Simulation summary

Co3Cr2Ir3 (Pm) by DFT-r2SCAN -> resistivity times mean free path along worst axis 15.8 ×10⁻¹⁶ Ω m², spin polarisation of current -35 %